Relaxed structures from a DFT study of SiH3CH3 adsorbed on Co/Si-terminated CoSi(100) precovered with 6.8 CH3 per nm²

They can include metastable forms and reference structures, such as a clean host or a free molecule. Learned potentials proposed many of the starting structures, and made any amorphous part.

A slab (C9Co48H30Si49), relaxed in rev-vdW-DF2 with the first 48 atoms held:
136
Lattice="12.4992 0 0 -3.1248 9.3744 0 0 0 27.5" pbc="T T F"
Co 0 2.219 6
Co 6.25 2.219 6
Co 3.125 5.344 6
Co 9.374 5.344 6
Co 0 8.469 6
Co 6.25 8.469 6
Si 0.983 0 6.055
Si 7.232 0 6.055
Si 4.107 3.125 6.055
Si 10.357 3.125 6.055
Si 0.983 6.25 6.055
Si 7.232 6.25 6.055
Si 4.687 0.58 6.874
Si 10.937 0.58 6.874
Co 2.468 1.562 6.929
Co 8.718 1.562 6.929
Si 1.562 3.704 6.874
Si 7.812 3.704 6.874
Co -0.657 4.687 6.929
Co 5.593 4.687 6.929
Si -1.562 6.829 6.874
Si 4.687 6.829 6.874
Co 2.468 7.812 6.929
Co 8.718 7.812 6.929
Co 4.687 2.468 8.21
Co 10.937 2.468 8.21
Co 1.562 5.593 8.21
Co 7.812 5.593 8.21
Co -1.562 8.718 8.21
Co 4.687 8.718 8.21
Si 0.58 1.562 8.264
Si 6.829 1.562 8.264
Si 3.704 4.687 8.264
Si 9.954 4.687 8.264
Si 0.58 7.812 8.264
Si 6.829 7.812 8.264
Co 5.344 0 9.138
Co 11.594 0 9.138
Si 3.125 0.983 9.084
Si 9.374 0.983 9.084
Co 2.219 3.125 9.138
Co 8.469 3.125 9.138
Si 0 4.107 9.084
Si 6.25 4.107 9.084
Co -0.906 6.25 9.138
Co 5.344 6.25 9.138
Si 3.125 7.232 9.084
Si 9.374 7.232 9.084
Co 0.008 2.235 10.414
Co 6.277 2.234 10.423
Co 9.395 5.347 10.416
Co 3.135 5.363 10.418
Co 0.03 8.471 10.412
Co 6.255 8.48 10.409
Si 4.107 3.137 10.483
Si 10.355 3.114 10.504
Si 0.979 6.23 10.513
Si 7.235 6.248 10.48
Si -2.141 9.372 10.467
Si 4.101 9.364 10.503
Si 10.938 0.549 11.318
Si 4.714 0.568 11.304
Co 2.499 1.509 11.333
Si 1.57 3.675 11.327
Si 7.855 3.691 11.294
Co 5.589 4.691 11.35
Si -1.535 6.797 11.308
Si 4.687 6.8 11.318
Co 8.744 7.753 11.329
Co 8.732 1.517 11.358
Co -0.645 4.65 11.36
Co 2.463 7.78 11.395
Co 4.738 2.492 12.546
Co -1.521 8.717 12.521
Co 10.935 2.447 12.59
Co 1.579 5.551 12.605
Co 7.867 5.601 12.564
Co 4.693 8.65 12.581
Si 6.895 1.518 12.815
Si 0.555 1.595 12.752
Si 10.008 4.665 12.846
Si 0.588 7.797 12.806
Si 6.828 7.837 12.764
Si 3.716 4.687 12.897
Co 2.273 3.025 13.384
Co 8.534 3.047 13.45
Co 8.532 9.292 13.364
Si 6.39 3.989 13.456
Co -0.858 6.173 13.484
Co 5.411 6.153 13.546
Co 2.26 9.365 13.47
Si 3.245 0.888 13.553
Si 9.519 7.162 13.563
Si 3.217 7.135 13.667
Si 9.51 0.898 13.76
Si 0.115 4.024 13.77
H 5.345 6.833 14.9
H 8.513 9.048 15.127
C 2.528 1.586 15.196
H 2.17 2.678 15.151
H 6.152 3.689 15.18
C 8.873 7.954 15.196
C 5.551 0.655 15.339
C 8.746 3.514 15.377
C -0.783 6.59 15.436
H 5.481 1.744 15.478
C 2.639 6.982 15.486
C 9.213 0.481 15.614
H 1.655 1.024 15.554
C -0.183 3.57 15.617
H 8.74 4.6 15.553
Si 5.691 5.182 15.561
H 8.028 7.412 15.64
H -0.758 7.677 15.617
H 6.535 0.31 15.676
H -0.218 2.475 15.721
H 9.688 3.099 15.747
H 2.515 5.917 15.716
H 1.68 7.478 15.655
H 6.08 8.763 15.748
H 0.131 6.145 15.842
H 9.701 8.022 15.912
H 4.78 0.172 15.957
H 8.276 0.898 15.998
H 3.309 1.62 15.966
H 7.92 3.063 15.951
H -1.114 3.998 16.003
H -1.641 6.159 15.974
H 10.037 0.905 16.21
H 0.646 3.96 16.23
H 3.387 7.432 16.157
H 3.538 4.13 16.334
H 6.881 5.612 16.356
C 4.399 4.618 16.81
H 4.035 5.453 17.425
H 4.891 3.889 17.473

A slab (C9Co48H30Si49), relaxed in rev-vdW-DF2 with the first 48 atoms held:
136
Lattice="12.4992 0 0 -3.1248 9.3744 0 0 0 27.5" pbc="T T F"
Co 0 2.219 6
Co 6.25 2.219 6
Co 3.125 5.344 6
Co 9.374 5.344 6
Co 0 8.469 6
Co 6.25 8.469 6
Si 0.983 0 6.055
Si 7.232 0 6.055
Si 4.107 3.125 6.055
Si 10.357 3.125 6.055
Si 0.983 6.25 6.055
Si 7.232 6.25 6.055
Si 4.687 0.58 6.874
Si 10.937 0.58 6.874
Co 2.468 1.562 6.929
Co 8.718 1.562 6.929
Si 1.562 3.704 6.874
Si 7.812 3.704 6.874
Co -0.657 4.687 6.929
Co 5.593 4.687 6.929
Si -1.562 6.829 6.874
Si 4.687 6.829 6.874
Co 2.468 7.812 6.929
Co 8.718 7.812 6.929
Co 4.687 2.468 8.21
Co 10.937 2.468 8.21
Co 1.562 5.593 8.21
Co 7.812 5.593 8.21
Co -1.562 8.718 8.21
Co 4.687 8.718 8.21
Si 0.58 1.562 8.264
Si 6.829 1.562 8.264
Si 3.704 4.687 8.264
Si 9.954 4.687 8.264
Si 0.58 7.812 8.264
Si 6.829 7.812 8.264
Co 5.344 0 9.138
Co 11.594 0 9.138
Si 3.125 0.983 9.084
Si 9.374 0.983 9.084
Co 2.219 3.125 9.138
Co 8.469 3.125 9.138
Si 0 4.107 9.084
Si 6.25 4.107 9.084
Co -0.906 6.25 9.138
Co 5.344 6.25 9.138
Si 3.125 7.232 9.084
Si 9.374 7.232 9.084
Co 0.013 2.24 10.418
Co 6.272 2.231 10.403
Co 3.134 5.351 10.412
Co 9.393 5.354 10.417
Co 0.012 8.47 10.422
Co 6.277 8.477 10.409
Si 4.108 3.124 10.491
Si 10.357 3.12 10.5
Si 0.971 6.233 10.506
Si 7.235 6.261 10.472
Si -2.147 9.36 10.503
Si 4.119 9.369 10.473
Si 10.947 0.546 11.324
Si 4.713 0.556 11.311
Co 2.502 1.501 11.344
Si 1.585 3.681 11.315
Si 7.816 3.672 11.308
Si -1.555 6.815 11.33
Si 4.706 6.799 11.31
Co 2.472 7.798 11.295
Co 8.742 7.774 11.346
Co 8.733 1.507 11.358
Co -0.642 4.654 11.408
Co 5.577 4.68 11.363
Co 7.817 5.589 12.523
Co 4.737 8.671 12.543
Co 10.941 2.435 12.574
Co 4.76 2.458 12.56
Co 1.594 5.585 12.61
Co -1.527 8.72 12.595
Si 6.855 1.489 12.765
Si 0.569 1.582 12.762
Si 9.959 4.719 12.801
Si 0.626 7.819 12.832
Si 3.722 4.649 12.868
Si 6.869 7.796 12.861
Co 2.268 3.032 13.377
Co 8.522 3.045 13.38
Si 3.186 7.166 13.429
Co 8.577 9.266 13.446
Co -0.824 6.238 13.456
Co 2.271 9.241 13.526
Si 3.275 0.91 13.595
Si 6.369 4.029 13.561
Co 5.342 6.142 13.562
Si 9.529 0.871 13.718
Si 0.155 4.013 13.69
Si 9.454 7.115 13.758
H 5.628 6.799 14.891
H 2.283 2.828 15.136
H 8.425 3.151 15.123
C 2.67 1.74 15.222
C 7.324 3.495 15.174
C -0.5 7.028 15.262
C 11.874 0.207 15.408
C 5.392 0.079 15.512
C 8.908 0.585 15.51
C 8.961 6.572 15.538
H 0.572 7.001 15.5
H -0.878 8.04 15.466
H 7.84 0.8 15.587
C -0.272 3.868 15.557
H 1.856 1.208 15.727
H 11.645 1.242 15.681
H 6.797 2.694 15.705
H 9.277 5.529 15.688
H 7.871 6.638 15.665
H -2.718 9.35 15.708
H 5.424 1.151 15.756
H 4.638 3.942 15.771
H -1.339 4.034 15.766
H 7.404 4.388 15.806
Si 4.801 5.44 15.757
H 5.944 8.907 15.793
H 3.526 1.859 15.897
H -0.001 2.861 15.901
H 2.336 5.866 15.875
H -1.031 6.32 15.913
H 3.174 8.976 15.902
H 8.079 8.921 15.968
H 1.398 9.005 16.014
H 0.326 4.598 16.121
H 9.452 1.226 16.22
H 9.441 7.199 16.299
C 3.201 6.079 16.522
H 3.221 7.155 16.739
H 5.87 5.668 16.794
H 3.052 5.541 17.473

A slab (C9Co48H30Si49), relaxed in rev-vdW-DF2 with the first 48 atoms held:
136
Lattice="12.4992 0 0 -3.1248 9.3744 0 0 0 27.5" pbc="T T F"
Co 0 2.219 6
Co 6.25 2.219 6
Co 3.125 5.344 6
Co 9.374 5.344 6
Co 0 8.469 6
Co 6.25 8.469 6
Si 0.983 0 6.055
Si 7.232 0 6.055
Si 4.107 3.125 6.055
Si 10.357 3.125 6.055
Si 0.983 6.25 6.055
Si 7.232 6.25 6.055
Si 4.687 0.58 6.874
Si 10.937 0.58 6.874
Co 2.468 1.562 6.929
Co 8.718 1.562 6.929
Si 1.562 3.704 6.874
Si 7.812 3.704 6.874
Co -0.657 4.687 6.929
Co 5.593 4.687 6.929
Si -1.562 6.829 6.874
Si 4.687 6.829 6.874
Co 2.468 7.812 6.929
Co 8.718 7.812 6.929
Co 4.687 2.468 8.21
Co 10.937 2.468 8.21
Co 1.562 5.593 8.21
Co 7.812 5.593 8.21
Co -1.562 8.718 8.21
Co 4.687 8.718 8.21
Si 0.58 1.562 8.264
Si 6.829 1.562 8.264
Si 3.704 4.687 8.264
Si 9.954 4.687 8.264
Si 0.58 7.812 8.264
Si 6.829 7.812 8.264
Co 5.344 0 9.138
Co 11.594 0 9.138
Si 3.125 0.983 9.084
Si 9.374 0.983 9.084
Co 2.219 3.125 9.138
Co 8.469 3.125 9.138
Si 0 4.107 9.084
Si 6.25 4.107 9.084
Co -0.906 6.25 9.138
Co 5.344 6.25 9.138
Si 3.125 7.232 9.084
Si 9.374 7.232 9.084
Co 0.011 2.226 10.407
Co 6.269 2.23 10.42
Co 9.388 5.345 10.421
Co 3.149 5.358 10.414
Co 0.023 8.475 10.402
Co 6.26 8.49 10.418
Si 4.11 3.14 10.469
Si 10.348 3.106 10.507
Si 0.991 6.24 10.483
Si 7.227 6.235 10.501
Si -2.142 9.37 10.487
Si 4.106 9.373 10.501
Si 4.688 0.551 11.307
Si 10.961 0.554 11.316
Co 2.455 1.551 11.338
Si 1.577 3.675 11.311
Si 7.821 3.687 11.331
Co -0.65 4.662 11.302
Co 5.614 4.654 11.343
Si -1.534 6.8 11.308
Si 4.697 6.803 11.324
Co 8.748 7.748 11.344
Co 8.739 1.528 11.405
Co 2.479 7.761 11.37
Co 4.694 2.473 12.516
Co 10.986 2.458 12.607
Co 1.599 5.541 12.562
Co 7.844 5.589 12.59
Co -1.496 8.703 12.556
Co 4.686 8.691 12.577
Si 6.837 1.592 12.809
Si 3.741 4.698 12.847
Si 9.996 4.692 12.838
Si 0.601 7.736 12.77
Si 6.814 7.836 12.761
Si 0.614 1.524 12.869
Co 2.248 9.313 13.389
Co 8.521 9.279 13.376
Si 3.22 0.893 13.538
Co 2.27 3.009 13.526
Co 8.568 3.097 13.453
Si 0.05 4.017 13.498
Co -0.855 6.113 13.514
Co 5.45 6.146 13.451
Si 9.523 7.145 13.581
Si 9.54 0.896 13.707
Si 3.273 7.14 13.72
Si 6.344 3.997 13.754
H 2.978 3.106 14.866
H 8.521 9.023 15.145
H 5.217 0.072 15.156
C 4.117 0.407 15.191
C 8.898 7.933 15.216
H -0.184 3.525 15.312
C 8.948 3.831 15.273
C 5.617 6.442 15.415
C 5.878 3.454 15.544
H 10.018 3.728 15.515
H 8.634 4.864 15.482
C -0.866 6.273 15.509
C 2.671 6.923 15.524
C 9.142 0.714 15.577
Si 1.33 3.117 15.586
H 1.592 7.087 15.597
H 6.156 2.399 15.68
H 4.796 3.566 15.705
H 6.644 6.199 15.723
H 8.068 7.395 15.687
H 5.393 7.476 15.696
H 0.466 8.98 15.724
H 8.081 0.895 15.806
H 4.173 1.317 15.802
H -0.817 7.34 15.777
H 8.372 3.155 15.919
H 0.022 5.772 15.914
H 2.881 5.899 15.861
H 9.739 8.009 15.917
H 6.278 9.074 15.904
H 1.047 0.67 16.026
H -1.752 5.834 15.988
H 4.938 5.783 15.968
H 9.761 1.431 16.135
H 3.189 7.624 16.196
H 6.403 4.059 16.293
H 1.684 4.249 16.499
C 1.181 1.567 16.642
H 2.101 1.448 17.236
H 0.333 1.654 17.338

A slab (C9Co48H30Si49), relaxed in rev-vdW-DF2 with the first 48 atoms held:
136
Lattice="12.4992 0 0 -3.1248 9.3744 0 0 0 27.5" pbc="T T F"
Co 0 2.219 6
Co 6.25 2.219 6
Co 3.125 5.344 6
Co 9.374 5.344 6
Co 0 8.469 6
Co 6.25 8.469 6
Si 0.983 0 6.055
Si 7.232 0 6.055
Si 4.107 3.125 6.055
Si 10.357 3.125 6.055
Si 0.983 6.25 6.055
Si 7.232 6.25 6.055
Si 4.687 0.58 6.874
Si 10.937 0.58 6.874
Co 2.468 1.562 6.929
Co 8.718 1.562 6.929
Si 1.562 3.704 6.874
Si 7.812 3.704 6.874
Co -0.657 4.687 6.929
Co 5.593 4.687 6.929
Si -1.562 6.829 6.874
Si 4.687 6.829 6.874
Co 2.468 7.812 6.929
Co 8.718 7.812 6.929
Co 4.687 2.468 8.21
Co 10.937 2.468 8.21
Co 1.562 5.593 8.21
Co 7.812 5.593 8.21
Co -1.562 8.718 8.21
Co 4.687 8.718 8.21
Si 0.58 1.562 8.264
Si 6.829 1.562 8.264
Si 3.704 4.687 8.264
Si 9.954 4.687 8.264
Si 0.58 7.812 8.264
Si 6.829 7.812 8.264
Co 5.344 0 9.138
Co 11.594 0 9.138
Si 3.125 0.983 9.084
Si 9.374 0.983 9.084
Co 2.219 3.125 9.138
Co 8.469 3.125 9.138
Si 0 4.107 9.084
Si 6.25 4.107 9.084
Co -0.906 6.25 9.138
Co 5.344 6.25 9.138
Si 3.125 7.232 9.084
Si 9.374 7.232 9.084
Co 0.01 2.236 10.409
Co 6.278 2.242 10.408
Co 9.385 5.343 10.428
Co 3.14 5.355 10.428
Co 0.023 8.466 10.403
Co 6.268 8.487 10.417
Si 7.24 0.018 10.473
Si 4.105 3.133 10.483
Si 10.352 3.127 10.497
Si 0.98 6.224 10.515
Si 7.229 6.233 10.504
Si -2.141 9.361 10.472
Si 4.71 0.533 11.295
Si 10.958 0.562 11.306
Co 2.479 1.502 11.328
Si 1.571 3.681 11.335
Si 7.816 3.7 11.336
Co -0.626 4.651 11.348
Si -1.533 6.796 11.308
Si 4.708 6.811 11.296
Co 2.454 7.797 11.345
Co 8.746 7.754 11.338
Co 8.721 1.552 11.389
Co 5.606 4.651 11.384
Co 4.714 2.389 12.509
Co -1.508 8.7 12.534
Co 4.719 8.727 12.536
Co 10.94 2.471 12.574
Co 1.596 5.583 12.641
Co 7.827 5.606 12.608
Si 0.562 1.594 12.752
Si 6.839 1.574 12.811
Si 3.735 4.64 12.848
Si 10.005 4.678 12.818
Si 6.827 7.825 12.767
Si 0.594 7.772 12.865
Co 2.28 3.018 13.377
Si 3.239 7.139 13.433
Co 8.534 9.298 13.362
Si 3.235 0.862 13.538
Co 8.495 3.137 13.477
Co -0.864 6.141 13.485
Co 5.364 6.194 13.478
Si 9.548 0.915 13.641
Si 9.52 7.163 13.585
Co 2.292 9.238 13.552
Si 6.282 3.996 13.739
Si 0.114 4.018 13.794
H 5.538 0.587 14.864
H 8.518 9.081 15.126
C 2.651 1.586 15.216
H 2.308 2.68 15.178
C 8.877 7.983 15.21
C 8.668 4.021 15.254
H 8.186 4.991 15.44
C 5.369 6.578 15.437
C 9.156 0.861 15.516
C 5.683 3.527 15.509
H 9.736 4.13 15.476
C -0.838 6.449 15.458
C -0.131 3.462 15.623
H 4.593 3.65 15.572
H 5.164 7.632 15.648
H 1.809 1.038 15.661
H -0.069 2.366 15.676
H 5.936 2.473 15.702
H -0.914 7.521 15.674
H 8.03 7.461 15.67
H 8.112 1.099 15.754
H 6.365 6.322 15.829
H 2.429 6.913 15.778
Si 2.174 8.414 15.755
H 3.502 1.613 15.911
H 8.23 3.275 15.934
H 0.125 6.095 15.851
H 9.706 8.06 15.926
H 6.258 9.227 15.891
H 9.817 1.581 16.021
H -1.092 3.778 16.046
H -1.65 5.923 15.982
H 4.621 5.965 15.961
H 0.666 3.9 16.246
H 0.754 8.557 16.184
H 6.148 4.154 16.279
H 4.24 8.852 17.171
C 3.166 9.058 17.233
H 6.152 0.766 17.379
H 2.772 8.543 18.123

A slab (C9Co48H30Si49), relaxed in rev-vdW-DF2 with the first 48 atoms held:
136
Lattice="12.4992 0 0 -3.1248 9.3744 0 0 0 27.5" pbc="T T F"
Co 0 2.219 6
Co 6.25 2.219 6
Co 3.125 5.344 6
Co 9.374 5.344 6
Co 0 8.469 6
Co 6.25 8.469 6
Si 0.983 0 6.055
Si 7.232 0 6.055
Si 4.107 3.125 6.055
Si 10.357 3.125 6.055
Si 0.983 6.25 6.055
Si 7.232 6.25 6.055
Si 4.687 0.58 6.874
Si 10.937 0.58 6.874
Co 2.468 1.562 6.929
Co 8.718 1.562 6.929
Si 1.562 3.704 6.874
Si 7.812 3.704 6.874
Co -0.657 4.687 6.929
Co 5.593 4.687 6.929
Si -1.562 6.829 6.874
Si 4.687 6.829 6.874
Co 2.468 7.812 6.929
Co 8.718 7.812 6.929
Co 4.687 2.468 8.21
Co 10.937 2.468 8.21
Co 1.562 5.593 8.21
Co 7.812 5.593 8.21
Co -1.562 8.718 8.21
Co 4.687 8.718 8.21
Si 0.58 1.562 8.264
Si 6.829 1.562 8.264
Si 3.704 4.687 8.264
Si 9.954 4.687 8.264
Si 0.58 7.812 8.264
Si 6.829 7.812 8.264
Co 5.344 0 9.138
Co 11.594 0 9.138
Si 3.125 0.983 9.084
Si 9.374 0.983 9.084
Co 2.219 3.125 9.138
Co 8.469 3.125 9.138
Si 0 4.107 9.084
Si 6.25 4.107 9.084
Co -0.906 6.25 9.138
Co 5.344 6.25 9.138
Si 3.125 7.232 9.084
Si 9.374 7.232 9.084
Co 0.015 2.223 10.425
Co 6.265 2.223 10.424
Co 3.144 5.341 10.41
Co 9.395 5.341 10.41
Co 0.02 8.498 10.409
Co 6.27 8.498 10.409
Si 0.981 0.015 10.484
Si 7.231 0.015 10.483
Si 4.106 3.097 10.514
Si 10.356 3.096 10.515
Si 0.984 6.247 10.465
Si 7.234 6.247 10.465
Si 4.705 0.561 11.339
Si 10.955 0.561 11.341
Si 1.575 3.68 11.313
Si 7.826 3.68 11.313
Co -0.635 4.625 11.348
Co 5.616 4.626 11.347
Si -1.538 6.797 11.296
Si 4.711 6.796 11.296
Co 2.476 7.771 11.327
Co 8.726 7.772 11.327
Co 2.487 1.538 11.39
Co 8.737 1.537 11.39
Co 1.589 5.606 12.528
Co 7.84 5.607 12.527
Co -1.547 8.705 12.527
Co 4.702 8.703 12.524
Co 4.732 2.461 12.631
Co 10.982 2.459 12.634
Si 3.706 4.683 12.763
Si 9.956 4.682 12.765
Si 0.56 7.835 12.76
Si 6.809 7.834 12.759
Si 0.612 1.548 12.861
Si 6.861 1.55 12.857
Co -0.882 6.175 13.394
Co 5.366 6.174 13.394
Co 2.269 9.29 13.408
Co 8.515 9.29 13.414
Co 2.286 3.079 13.482
Co 8.534 3.078 13.482
Si 9.499 7.148 13.55
Si 0.142 4.055 13.596
Si 6.395 4.055 13.596
Si 3.249 7.15 13.553
Si 3.259 0.908 13.741
Si 9.503 0.906 13.743
C -0.438 4.894 15.235
C 5.819 4.893 15.236
H 5.34 5.947 15.159
H -0.899 5.957 15.157
C 2.621 7.877 15.231
C 8.871 7.872 15.226
H 2.267 8.974 15.206
H 8.498 8.964 15.2
C 8.751 3.548 15.41
C 2.521 3.564 15.402
C 2.749 0.44 15.538
C 8.963 0.425 15.529
H 8.764 4.633 15.593
H 2.535 4.651 15.58
H 7.918 0.71 15.719
H 1.779 7.322 15.667
H 8.036 7.311 15.669
H -0.295 8.724 15.662
H 5.939 8.71 15.653
H 1.715 0.744 15.752
H 3.468 3.133 15.757
H 9.7 3.119 15.76
H -1.211 4.327 15.766
H 5.057 4.317 15.774
H 0.437 5.044 15.88
H 6.696 5.056 15.873
H 3.473 7.904 15.927
H 9.725 7.909 15.917
H 1.702 3.118 15.986
H 7.934 3.097 15.996
H 3.417 0.934 16.26
H 9.603 0.93 16.267
H -0.491 1.699 16.499
C -0.508 1.907 17.581
H 11.059 2.446 17.808
H 0.334 2.577 17.81
H 7.837 8.796 18.303
H -2.248 8.972 18.288
Si 12.111 0.33 18.595
H 12.097 0.652 20.053

A slab (C9Co48H30Si49), relaxed in rev-vdW-DF2 with the first 48 atoms held:
136
Lattice="12.4992 0 0 -3.1248 9.3744 0 0 0 25" pbc="T T F"
Co 0 2.219 6
Co 6.25 2.219 6
Co 3.125 5.344 6
Co 9.374 5.344 6
Co 0 8.469 6
Co 6.25 8.469 6
Si 0.983 0 6.055
Si 7.232 0 6.055
Si 4.107 3.125 6.055
Si 10.357 3.125 6.055
Si 0.983 6.25 6.055
Si 7.232 6.25 6.055
Si 4.687 0.58 6.874
Si 10.937 0.58 6.874
Co 2.468 1.562 6.929
Co 8.718 1.562 6.929
Si 1.562 3.704 6.874
Si 7.812 3.704 6.874
Co -0.657 4.687 6.929
Co 5.593 4.687 6.929
Si -1.562 6.829 6.874
Si 4.687 6.829 6.874
Co 2.468 7.812 6.929
Co 8.718 7.812 6.929
Co 4.687 2.468 8.21
Co 10.937 2.468 8.21
Co 1.562 5.593 8.21
Co 7.812 5.593 8.21
Co -1.562 8.718 8.21
Co 4.687 8.718 8.21
Si 0.58 1.562 8.264
Si 6.829 1.562 8.264
Si 3.704 4.687 8.264
Si 9.954 4.687 8.264
Si 0.58 7.812 8.264
Si 6.829 7.812 8.264
Co 5.344 0 9.139
Co 11.594 0 9.139
Si 3.125 0.983 9.084
Si 9.374 0.983 9.084
Co 2.219 3.125 9.139
Co 8.469 3.125 9.139
Si 0 4.107 9.084
Si 6.25 4.107 9.084
Co -0.906 6.25 9.139
Co 5.344 6.25 9.139
Si 3.125 7.232 9.084
Si 9.374 7.232 9.084
Co 0.035 2.246 10.408
Co 6.257 2.244 10.412
Co 3.137 5.346 10.424
Co 9.392 5.348 10.42
Co 0.021 8.484 10.41
Co 6.271 8.464 10.403
Si 0.989 0.012 10.475
Si 4.101 3.129 10.505
Si 10.361 3.133 10.477
Si 0.978 6.228 10.511
Si 7.233 6.218 10.506
Si 4.103 9.368 10.464
Si 10.972 0.541 11.288
Si 4.697 0.557 11.317
Co 8.731 1.509 11.319
Si 7.829 3.684 11.33
Si -1.549 6.809 11.309
Si 4.704 6.793 11.309
Co 2.484 7.748 11.344
Co 8.736 7.75 11.337
Co 2.471 1.546 11.371
Si 1.573 3.692 11.355
Co -0.641 4.661 11.371
Co 5.614 4.653 11.373
Co 10.971 2.436 12.507
Co -1.539 8.724 12.527
Co 4.723 8.712 12.513
Co 4.701 2.462 12.579
Co 1.602 5.598 12.622
Co 7.859 5.585 12.622
Si 6.817 1.591 12.749
Si 6.83 7.793 12.749
Si 0.597 1.571 12.834
Si 9.987 4.681 12.845
Si 0.571 7.837 12.775
Si 3.75 4.683 12.863
Co 8.549 3.025 13.367
Co 2.29 9.301 13.368
Co 8.491 9.292 13.385
Si 9.506 0.878 13.529
Co 2.261 3.094 13.471
Co -0.868 6.197 13.477
Co 5.417 6.178 13.484
Si 3.27 7.167 13.585
Si 9.511 7.178 13.592
Si 3.269 0.925 13.707
Si 0.067 4.035 13.711
Si 6.415 4.029 13.746
H 2.321 9.087 15.147
H 8.386 9.06 15.126
C 8.884 1.544 15.225
H 8.57 2.642 15.214
H 2.484 3.149 15.199
C 2.673 7.989 15.225
C 8.869 8.006 15.215
C -0.607 3.422 15.42
H 10.797 3.509 15.411
C 5.631 6.648 15.412
C -0.918 6.461 15.454
C 2.939 0.637 15.58
H 8.02 0.994 15.622
H -0.341 2.364 15.568
C 6.158 3.529 15.58
H 5.663 7.736 15.579
H 6.203 2.434 15.665
H 8.085 7.424 15.713
H -1.034 7.513 15.723
H 1.835 7.465 15.701
H 0.053 6.117 15.835
H 6.564 6.203 15.785
H 1.893 0.829 15.86
H 9.722 1.52 15.938
H -1.713 5.881 15.949
H 3.525 8.057 15.915
H 9.708 8.176 15.899
H 0.079 8.987 15.871
H 5.191 3.871 15.952
H 4.801 6.226 15.997
H 3.595 1.325 16.137
H 6.947 3.976 16.206
H 1.585 5.242 16.178
H -0.247 4.026 16.262
Si 2.405 4.043 16.457
H 3.773 4.524 16.762
H 0.87 2.483 17.701
C 1.794 3.033 17.916
H 2.562 2.315 18.233
H 1.599 3.718 18.757

A slab (C9Co48H30Si49), relaxed in rev-vdW-DF2 with the first 48 atoms held:
136
Lattice="12.4992 0 0 -3.1248 9.3744 0 0 0 25" pbc="T T F"
Co 0 2.219 6
Co 6.25 2.219 6
Co 3.125 5.344 6
Co 9.374 5.344 6
Co 0 8.469 6
Co 6.25 8.469 6
Si 0.983 0 6.055
Si 7.232 0 6.055
Si 4.107 3.125 6.055
Si 10.357 3.125 6.055
Si 0.983 6.25 6.055
Si 7.232 6.25 6.055
Si 4.687 0.58 6.874
Si 10.937 0.58 6.874
Co 2.468 1.562 6.929
Co 8.718 1.562 6.929
Si 1.562 3.704 6.874
Si 7.812 3.704 6.874
Co -0.657 4.687 6.929
Co 5.593 4.687 6.929
Si -1.562 6.829 6.874
Si 4.687 6.829 6.874
Co 2.468 7.812 6.929
Co 8.718 7.812 6.929
Co 4.687 2.468 8.21
Co 10.937 2.468 8.21
Co 1.562 5.593 8.21
Co 7.812 5.593 8.21
Co -1.562 8.718 8.21
Co 4.687 8.718 8.21
Si 0.58 1.562 8.264
Si 6.829 1.562 8.264
Si 3.704 4.687 8.264
Si 9.954 4.687 8.264
Si 0.58 7.812 8.264
Si 6.829 7.812 8.264
Co 5.344 0 9.139
Co 11.594 0 9.139
Si 3.125 0.983 9.084
Si 9.374 0.983 9.084
Co 2.219 3.125 9.139
Co 8.469 3.125 9.139
Si 0 4.107 9.084
Si 6.25 4.107 9.084
Co -0.906 6.25 9.139
Co 5.344 6.25 9.139
Si 3.125 7.232 9.084
Si 9.374 7.232 9.084
Co 0.011 2.219 10.424
Co 6.268 2.222 10.419
Co 3.147 5.34 10.404
Co 9.394 5.359 10.41
Co 0.008 8.493 10.41
Co 6.286 8.497 10.411
Si 0.975 0.003 10.5
Si 7.238 0.006 10.477
Si 4.11 3.097 10.501
Si 10.351 3.101 10.509
Si 0.979 6.245 10.461
Si 7.237 6.265 10.478
Si 4.707 0.56 11.324
Si 1.578 3.675 11.301
Si 7.826 3.685 11.305
Co -0.641 4.622 11.339
Co 5.614 4.627 11.338
Si -1.555 6.804 11.313
Si 4.725 6.79 11.29
Co 2.482 7.76 11.317
Si 10.949 0.562 11.364
Co 2.492 1.531 11.371
Co 8.735 1.532 11.384
Co 8.715 7.799 11.384
Co 1.597 5.592 12.511
Co 7.834 5.598 12.53
Co 4.721 8.679 12.508
Co 4.729 2.464 12.614
Co 10.969 2.473 12.62
Co -1.549 8.706 12.565
Si 3.704 4.671 12.749
Si 0.568 7.836 12.743
Si 0.618 1.569 12.821
Si 6.853 1.561 12.823
Si 9.946 4.713 12.768
Si 6.851 7.826 12.863
Co -0.836 6.175 13.362
Co 5.362 6.168 13.393
Co 2.294 9.277 13.365
Co 2.282 3.062 13.473
Co 8.512 3.077 13.472
Si 3.251 7.131 13.534
Co 8.533 9.354 13.512
Si 0.142 4.042 13.578
Si 6.384 4.049 13.588
Si 3.288 0.904 13.706
Si 9.448 0.903 13.731
Si 9.509 7.165 13.69
H 12.413 0.156 15.014
H 5.248 5.913 15.136
H -0.823 5.955 15.135
C -0.457 4.863 15.217
C 5.731 4.858 15.216
C 2.597 7.806 15.217
H 2.262 8.9 15.196
H 7.533 0.516 15.301
C 8.616 0.355 15.397
C 8.492 3.364 15.445
C 2.462 3.517 15.407
C 2.924 0.428 15.523
H 2.489 4.602 15.589
C 9.185 6.851 15.558
H 1.733 7.247 15.602
H -0.193 8.707 15.628
H 5.68 8.659 15.567
H -1.286 4.329 15.696
H 4.943 4.27 15.699
H 8.37 4.416 15.707
H 1.943 0.803 15.818
H 9.463 3.02 15.829
H 3.39 3.069 15.788
H 9.478 5.829 15.824
H 8.134 7.002 15.841
H 7.695 2.79 15.94
H 0.394 4.946 15.906
H 6.563 5.02 15.909
H 3.422 7.803 15.944
H 1.62 3.09 15.974
H 11.122 1.986 16.143
H 9.825 7.535 16.141
H 3.679 0.867 16.195
Si 11.694 0.627 16.327
H 8.962 0.934 16.26
H 7.566 9.008 16.767
H 1.158 1.551 17.643
C 0.451 0.718 17.731
H -2.107 9.16 17.86
H -0.151 0.876 18.642
